Calculated properties

Li4SO3H4 in Pm, monoclinic; HSE; average distance from O to the nearest atom 0.968 Å; average distance from S to the nearest atom 1.342 Å
Ca4S3OCl4 in C2, monoclinic; HSE06+D3; average distance from O to the nearest atom 1.680 Å; average distance from S to the nearest atom 1.934 Å
Li2H6S3O in Cm, monoclinic; HSE06+D3; average distance from O to the nearest atom 0.962 Å; average distance from S to the nearest atom 1.355 Å